Simulation summary

Calculations on the barium lead telluride BaPbTe₂ in No. 166 with r²SCAN+rVV10 yield a ρ of 6.44 g/cm^3, a formation energy with respect to competing phases of 33 meV atom⁻¹ and an E_coh of 3.85 eV atom⁻¹.

With VASP (PBEsol with hybrid band edges), we obtain for GaP with 24% GaAs, doped with 10^17.25 cm⁻³ Be, grown at 800 °C with anion share 0.22 and 10^−1 bar of hydrogen, annealed at 550 °C (remark: in holes, at the solubility limit) a log10 of the maximum achievable doping in cm⁻³ of 19.04.

Calculations on the cesium sodium tungsten oxide Cs₃NaW₂O₈ in No. 164 with r2SCAN yield a ρ of 5.27 g/cm^3, a formation energy with respect to competing phases of 7 meV atom⁻¹ and an E_coh of 5.35 eV atom⁻¹.

With HSE (25% exact exchange in Si, 33% in Ge) defect energies with mass action, we obtain for 10^19.75 cm⁻³ Al-doped Ge after growth at 675 °C in 10^−1.5 bar of hydrogen followed by an anneal at 675 °C (remark: in holes, at the solubility limit) a log10 of the maximum achievable doping in cm⁻³ of 20.43.